DFT results

crystal, symmetry, case, theory, result
MgZrSn, -, "(001) film, about 8 Å thick (on the ordered crystal's own axes), with Pb for the outermost Sn", HSE06, calculated energy gap 0.00 eV
Hf3TaSe4Te4, Cm, "two-dimensional crystal, 1L nanosheet", MS1, work function Φ 4.77 eV